Simulation summary

Co$_4$Pt$_5$Cu in P4/mmm, no. 123 / HISS / computed band gap: 0.00 eV
BaSrF2 in R-3m / DFT-HSE06 / computed band gap: 0.00 eV
TiCo$_6$Ge$_6$ in P6/mmm, no. 191 / HISS / computed band gap: 0.00 eV
BiN$_9$ in R$\bar{3}$, no. 148 / rev-vdW-DF2 / computed band gap: 2.44 eV